Simulation summary

compound  space group  theory  D(E) averaged from about 0.4 eV below to about 0.4 eV above E_F [states/eV per atom]  Voigt–Reuss–Hill shear modulus [GPa]  VRH Young's modulus [GPa]  YB2–LuB2 mixing energy (P6/mmm endmembers as reference) [meV per atom]  isotropic Poisson ratio (VRH)  longitudinal sound velocity v_l (polycrystalline) [km/s]
rhombohedral LuY2B6  R-3m, #166  DFT (PBEsol)  0.316  166.8  381.0  7.147  0.142  7.734